Computed values

With r2SCAN+rVV10, we obtain for the reaction Si-N + NH3 → Si-NH2 + H-N of one molecule with one Si-N bond in amorphous hydrogenated silicon-rich nitride (SiN:H) with 13 atomic percent hydrogen (simulation cell Si₅₂N₅₆H₁₆) (at one 1.83 Å bond picked for a low product, with the attacked Si bonded to 3 N and 1 Si, and the leaving N to 3 Si at angles of 114° and 125° to the bond, with the molecule beside it, before it reacts) (remark: the glass is a bond-switching model) a distance from the attacked Si to the leaving N of 1.95 Å, a distance from the attacked Si to the molecule's N of 1.98 Å, a distance from the molecule's N to the transferred H of 1.03 Å and a distance from the leaving N to the transferred H of 3.03 Å.